r2SCAN meta-GGA run on PbTi2 (Cmcm) finished: V/N = 19 Å³/atom